Within r2SCAN+rVV10, N adsorbed on clean Cu(110), coverage 8.4 nm⁻² (lateral cell area of 0.72 nm²) (remark: a rebuilt layer, which a real surface needn't reach) is found to have a number of broken back bonds in the cell of 21.

the hydroxylated bixbyite In₂O₃(111) surface bearing 3.4 bridging OH/nm², after 3.4 OH/nm² were substituted by F (lateral cell area of 1.78 nm²) was studied in r2SCAN+rVV10, where its number of broken back bonds in the cell equals 0.0.

initially bare Ru(0001), after adsorbing 7.9 H per nm² (0.76 nm² cell) was studied in r2SCAN+rVV10, where its number of broken back bonds in the cell equals 0.0.

Within r2SCAN+rVV10, AlN(10-10), with one OH on each top Al and one H on each top N, after adsorbing 8.6 HCl per nm² (0.93 nm² cell) (remark: a rebuilt layer, which a real surface needn't reach; the starting surface has a lower form) is found to have a number of broken back bonds in the cell of 6.

SiO₂(101) (α-cristobalite, 4.9 single silanols per nm² as prepared) after adsorption of HF to a coverage of 0.6 per nm² (lateral cell area of 1.63 nm²) was studied in r2SCAN+rVV10, where its number of broken back bonds in the cell equals 0.0.

Br/Ge(100), coverage 12.5 Br nm⁻², adsorbed on the clean p(2×2) buckled-dimer reconstruction (lateral cell area of 1.28 nm²) was studied in r2SCAN+rVV10 (remark: a rebuilt layer, which a real surface needn't reach), where its number of broken back bonds in the cell equals 8.

Within r2SCAN+rVV10, restructured a-Si₃N₄ with NH₂ and NH groups after adsorption of 5.2 HCl molecules per nm² (lateral cell area of 1.16 nm²) (remark: a rebuilt layer, which a real surface needn't reach; one patch of a glass that a learned potential made) is found to have a number of broken back bonds in the cell of 6.

Within r2SCAN+rVV10, the (0001) surface of 4H-polytype SiC after F displaces 6.1 OH per nm² from an adlayer of one OH on each top Si (lateral cell area of 0.98 nm²) (remark: on the hexagonally stacked one of this polytype's two terraces; the starting surface has a lower form) is found to have a number of broken back bonds in the cell of 0.0.

Within r2SCAN+rVV10, initially bare Al(110), after adsorbing 4.4 I per nm² (0.90 nm² cell) is found to have a number of broken back bonds in the cell of 0.0.

initially clean NiSi(010) (Pnma setting, b the shortest axis) after adsorption of 10.6 F/nm² (lateral cell area of 1.13 nm²) was studied in r2SCAN+rVV10 (remark: a rebuilt layer, which a real surface needn't reach; the starting surface has a lower form), where its number of broken back bonds in the cell equals 12.

F adsorbed on clean Mo(110), coverage 4.8 nm⁻² (lateral cell area of 0.84 nm²) was studied in r2SCAN+rVV10, where its number of broken back bonds in the cell equals 0.0.

Within r2SCAN+rVV10, Cl adsorbed on clean W(110), coverage 1.2 nm⁻² (lateral cell area of 0.85 nm²) is found to have a number of broken back bonds in the cell of 0.0.

hydroxylated monoclinic HfO2(-111), with 2.3 terminal OH and 2.3 bridging OH per nm², after replacing 0.8 OH per nm² by Br (1.31 nm² cell) was studied in r2SCAN+rVV10, where its number of broken back bonds in the cell equals 0.0.

Within r2SCAN+rVV10, initially bare α-MoO3(010), after replacing 7.0 O per nm² by 2 F each (1.29 nm² cell) (remark: a rebuilt layer, which a real surface needn't reach; the slab may be too thin) is found to have a number of broken back bonds in the cell of 6.

Si0.5Ge0.5(100), with OH on each dimer's Si and H on its Ge, on alternate sides of the row, after replacing 2.4 OH per nm² by F (lateral cell area of 1.23 nm²) was studied in r2SCAN+rVV10 (remark: one random arrangement of the alloy), where its number of broken back bonds in the cell equals 0.0.

Cl adsorbed on clean Ag(100), coverage 6.0 nm⁻² (lateral cell area of 1.33 nm²) was studied in r2SCAN+rVV10, where its number of broken back bonds in the cell equals 0.0.

Within r2SCAN+rVV10, Si(110) with a full top-site H termination (one H per top Si atom) after adsorbing 0.8 HF per nm² (lateral cell area of 1.25 nm²) (remark: a rebuilt layer, which a real surface needn't reach) is found to have a number of broken back bonds in the cell of 1.

initially bare RuAl(110), after adsorbing 8.0 Br per nm² (1.00 nm² cell) was studied in r2SCAN+rVV10 (remark: r2SCAN+rVV10's magnetism here may be an artefact), where its number of broken back bonds in the cell equals 0.0.

Within r2SCAN+rVV10, hydroxylated monoclinic ZrO₂(1̄11) with a bridging OH coverage of 4.5 per nm², in which 3.0 OH per nm² have been replaced by Cl (lateral cell area of 1.33 nm²) is found to have a number of broken back bonds in the cell of 0.0.

Within r2SCAN+rVV10, pristine rutile SnO₂(110) after substitution of 2 Cl for each of 4.7 O/nm² (lateral cell area of 1.29 nm²) (remark: sensitive to the slab's thickness) is found to have a number of broken back bonds in the cell of 0.0.

initially bare cubic TaN(100), after replacing 7.8 N per nm² by 3 F each (0.77 nm² cell) was studied in r2SCAN+rVV10 (remark: a rebuilt layer, which a real surface needn't reach; r2SCAN+rVV10's magnetism here may be an artefact; the slab may be too thin; the starting surface has a lower form), where its number of broken back bonds in the cell equals 10.

initially bare InP(110), after adsorbing 4.1 F per nm² (1.47 nm² cell) was studied in r2SCAN+rVV10 (remark: a rebuilt layer, which a real surface needn't reach), where its number of broken back bonds in the cell equals 2.

Within r2SCAN+rVV10, N adsorbed on clean Ni(100), coverage 8.3 nm⁻² (lateral cell area of 0.96 nm²) (remark: its electronic state is in doubt) is found to have a number of broken back bonds in the cell of 0.0.

Within r2SCAN+rVV10, O adsorbed on clean Pt(111), coverage 1.2 nm⁻² (lateral cell area of 0.80 nm²) (remark: r2SCAN+rVV10's magnetism here may be an artefact) is found to have a number of broken back bonds in the cell of 0.0.